First-principles data

formula; symmetry; theory; mean bond length between the W site and its 6 nearest neighbours [Å]
WHf2SiO8; P2; DFT-PBE; 2.021
VWNbO6; Cm; DFT-PBE; 2.025
WSnS4; P2/m; PBE+D3(BJ); 2.417
TiWCN; Cm; DFT-PBEsol; 2.158